Task: estimate the BEEF-vdW on rescaled rev-vdW-DF2 geometries result for inward migration of atomic hydrogen at the (111) surface of platinum (the most weakly bound atom of an adsorbed layer of 10.6 H atoms/nm² (5 per cell), with the others left on the surface, from its most stable site on the surface to that up to 2.15 Å deep) (remark: not checked against measurements).
Answer: overall activation barrier Ea (not ZPE-corrected) 0.82 eV

Task: estimate the rev-vdW-DF2//r²SCAN+rVV10 result for the ligand transfer F* + Al(CH3)3 → CH3* + AlF(CH3)2, which hands CH3 to a top Hf atom (originally bonded to 6 F; already with 1 CH3 in place of as many F) on HfF4(100) (1.52 nm² cell) (remark: r2SCAN+rVV10 missed its lab check on barriers; a higher saddle may lie on the way; a lower path may exist; a more strongly bound state lies off this path; the product has a lower form; the saddle may be that of another motion).
Answer: overall barrier height with desorption, max(Ej − Ei) for state j after state i 1.86 eV

Task: estimate the HSE06-D3(BJ)//r²SCAN+rVV10 result for the reaction O-H* + Fe(iPr-amd)2 → O-Fe(iPr-amd)* + HiPr-amd (first ligand exchange; iPr-amd = N,N'-diisopropylacetamidinato) on hydroxylated monoclinic HfO2(-111) surface with terminal and bridging OH densities of 2.3 and 2.3 nm⁻², respectively (1.31 nm² cell) (remark: r2SCAN+rVV10 missed its lab check on barriers).
Answer: overall kinetic barrier for reaction and desorption (largest cumulative climb between any state and a later one) 1.38 eV

Task: estimate the r²SCAN+rVV10 on rescaled rev-vdW-DF2 geometries result for indiffusion of atomic phosphorus at the silicon/titanium-terminated TiSi(210) surface (axes b < c < a, 1.0 P atoms/nm², from its most stable site on the surface to that up to 2.15 Å deep) (remark: not checked against measurements; a lower route may have been missed; the saddle leads to a state with a displaced host atom).
Answer: overall activation barrier Ea (not ZPE-corrected) 3.11 eV

Task: estimate the RPBE//r²SCAN+rVV10 result for the etch step (*Ge)(*GeH)2Ge• + CF3I(g) → (*Ge)(*GeH)2GeI + CF3(g) (the dangling bond taking I from CF3I) on H-terminated Ge(110) (one H per surface Ge atom) (1.36 nm² cell) (remark: r2SCAN+rVV10 missed its lab check on barriers; no saddle was found; semilocal DFT tends to lower or remove radicals' barriers; the barrier from the intact adsorbed state is unknown).
Answer: overall barrier height (greatest energy of any state above any preceding one, desorption steps included) 0.09 eV

Task: estimate the HSE06-D3(BJ)//r²SCAN+rVV10 result for the ligand transfer F* + SiHCl(CH3)2 → H* + SiFCl(CH3)2, which hands H to a top Ga atom (originally bonded to 5 F) on GaF3(01-12), fivefold site (2.01 nm² cell) (remark: r2SCAN+rVV10 missed its lab check on barriers; a lower path may exist; a more strongly bound state lies off this path).
Answer: overall barrier height with desorption, max(Ej − Ei) for state j after state i 1.02 eV

Task: estimate the RPBE on rescaled rev-vdW-DF2 geometries result for inward migration of atomic nitrogen at the (10-10) surface of ruthenium (the most weakly bound atom of an adsorbed layer of 4.3 N atoms/nm² (3 per cell), with the others left on the surface, from its most stable site on the surface to that up to 2.15 Å deep) (remark: not checked against measurements).
Answer: overall activation barrier Ea (not ZPE-corrected) 1.64 eV

Q: What does rev-vdW-DF2//r²SCAN+rVV10 give for the etch step *MoI + *I → MoI2(g) (the Mo is an adatom, and takes I from the terrace) on Mo(110) with 0.9 I/nm² on the terrace (1.12 nm² cell) (remark: not checked against measurements; a higher saddle may lie on the way; the open-shell product is less sure)?
A: The overall barrier height with desorption, max(Ej − Ei) for state j after state i is 7.06 eV.

Task: estimate the HSE06-D3(BJ)//r²SCAN+rVV10 with a ωB97M-V cluster correction result for the etch step (*O)3SiCl + HF(g) + NH3(g) → (*O)2SiClF + *OH + NH3(g) (HF breaking the Si-O back bond, with NH3 as the proton's relay) on α-cristobalite SiO2(101) with a surface chlorine density of 4.9 nm⁻² (1.63 nm² cell) (remark: r2SCAN+rVV10 missed its lab check on barriers; a better way to the gas may need less).
Answer: overall barrier height (greatest energy of any state above any preceding one, desorption steps included) 1.07 eV

Q: What does HSE06-D3(BJ)//r²SCAN+rVV10 give for the ligand transfer F* + BCl3 → Cl* + BFCl2, which hands Cl to a top Li atom (originally bonded to 5 F) on LiF(100) (1.18 nm² cell) (remark: r2SCAN+rVV10 missed its lab check on barriers; a lower path may exist; a more strongly bound state lies off this path; the saddle may be that of another motion)?
A: The overall barrier height with desorption, max(Ej − Ei) for state j after state i is 0.58 eV.

Task: estimate the RPBE//r²SCAN+rVV10 result for the ligand transfer F* + MoO2Cl2 → Cl* + MoO2FCl, which hands Cl to a top Zn atom (originally bonded to 4 F and 1 O) on F-terminated wurtzite ZnO(10-10) with 11.9 F/nm² (1.34 nm² cell) (remark: r2SCAN+rVV10 missed its lab check on barriers; a lower path may exist; a more strongly bound state lies off this path; includes a rearrangement after desorption; other bonds change too; the surface is metastable, as it has a lower form).
Answer: overall barrier height with desorption, max(Ej − Ei) for state j after state i 0.83 eV

Q: What does r²SCAN+rVV10 on rescaled rev-vdW-DF2 geometries give for N in-diffusion at Si-terminated tetragonal WSi2(112) (the most weakly bound atom of an adsorbed layer of 9.7 N atoms/nm² (8 per cell), with the others left on the surface, from its most stable site on the surface to that up to 2.15 Å deep) (remark: not checked against measurements; the layer reconstructs the surface, and other reconstructions may be lower; metastable, as a structure with one of the layer's atoms under the surface lies lower; the highest saddle may be that of a move along the surface)?
A: The overall activation barrier Ea (not ZPE-corrected) is 1.46 eV.

Q: What does rev-vdW-DF2//r²SCAN+rVV10 give for the reaction O-H* + Ta(NMe2)5 → O-Ta(NMe2)4* + HNMe2 (first ligand exchange) on hydroxylated bixbyite In2O3(111), with 3.4 bridging OH per nm² (1.78 nm² cell) (remark: r2SCAN+rVV10 missed its lab check on barriers; a barrierless path may exist; charge probably enters the slab's conduction band, so it's sensitive to the k-mesh and method; the path ends above the lowest product, and the step's own rise may be far lower)?
A: The overall kinetic barrier for reaction and desorption (largest cumulative climb between any state and a later one) is 0.56 eV.

Task: estimate the r²SCAN+rVV10 on rescaled rev-vdW-DF2 geometries result for inward diffusion of N at the ferromagnetic Co(0001) surface (the most weakly bound atom of an adsorbed layer of 10.5 N atoms/nm² (5 per cell), with the others left on the surface, from its most stable site up to 2.15 Å deep to that 2.15 to 4.3 Å deep) (remark: not checked against measurements; metastable, as a structure with another adatom moved lies lower).
Answer: overall activation barrier Ea (not ZPE-corrected) 1.62 eV

Q: What does ωB97M-V//r²SCAN+rVV10 give for the reaction O-H* + ZrCp(NMe2)3 → O-Zr(C5H5)(NMe2)2* + HNMe2 (first ligand exchange) on monoclinic ZrO2(-111) surface, hydroxylated to 2.3 terminal OH nm⁻² and 2.3 bridging OH nm⁻², with 2.3 H2O nm⁻² (1.33 nm² cell) (remark: r2SCAN+rVV10 missed its lab check on barriers; a lower path may exist; includes a rearrangement after desorption)?
A: The overall kinetic barrier for reaction and desorption (largest cumulative climb between any state and a later one) is 0.16 eV.

Task: estimate the HSE06-D3(BJ)//r²SCAN+rVV10 result for the etch step (*C)3CH + OH(g) → (*C)3C• + H2O(g) (OH• taking H) on diamond(111) with a full monolayer of H on the top C atoms, one each (0.88 nm² cell) (remark: this method missed its lab check on barriers; no saddle was found; semilocal DFT tends to lower or remove radicals' barriers).
Answer: overall barrier height with desorption, max(Ej − Ei) for state j after state i 0.30 eV